Task: estimate the RPBE result for Al diffusion along the Σ5 (310)[001] symmetric tilt grain boundary in fcc Rh (remark: the same calculation in r2SCAN missed its lab check).
Answer: segregation energy relative to the most stable site in bulk Rh (negative = favourable) -0.16 eV